Calculated properties

τ-MnAl (P4/mmm) | LDA (remark: doubtful: it relaxed to a cell whose proportions differ from the given one's by over 8%; without LO-TO splitting) | highest optical phonon frequency at Γ: 363 cm-1
Sr2IrCuN2 (Pmmm, #47) | HSE06 (remark: without LO-TO splitting) | highest optical phonon frequency at Γ: 872 cm-1
tetracobalt nitride (Co4N) (Pm-3m, #221), +0.8% biaxial strain parallel to (001) | SevenNet-l3i5 (machine-learned potential) (remark: without LO-TO splitting) | highest optical phonon frequency at Γ: 457 cm-1
Lu2RuNi3 (R-3m) | PET-OMat-S (machine-learned potential) (remark: without LO-TO splitting) | highest optical phonon frequency at Γ: 277 cm-1
Cd3ZnS2Te2 (P3m1, #156), at a pressure of 3 GPa | r²SCAN (remark: without LO-TO splitting) | highest optical phonon frequency at Γ: 324 cm-1
SnGeO4 (Pnc2, #30) | PBEsol (remark: without LO-TO splitting) | highest optical phonon frequency at Γ: 746 cm-1
Mo3Co2Ni (P-6m2, #187), same cell size and shape as Mo3Ru2Ni | PBEsol (remark: without LO-TO splitting) | highest optical phonon frequency at Γ: 189 cm-1
Os4Al3Si (P4/mmm, #123) | HSE06 (remark: without LO-TO splitting) | highest optical phonon frequency at Γ: 385 cm-1
AgSeO3 (P21/m, #11), +4.5% biaxial strain parallel to (001) | HISS (remark: without LO-TO splitting) | highest optical phonon frequency at Γ: 939 cm-1
La2O (P63mc) | MACE-MPA-0 (machine-learned potential) (remark: without LO-TO splitting) | highest optical phonon frequency at Γ: 247 cm-1
TiPd2O6 (P-31m) | r²SCAN (remark: without LO-TO splitting) | highest optical phonon frequency at Γ: 717 cm-1
bismuth oxyselenide (Bi2O2Se) (I4/mmm, #139), sheared by +3% between the [001] and [110] axes | PBE0 (remark: without LO-TO splitting) | highest optical phonon frequency at Γ: 441 cm-1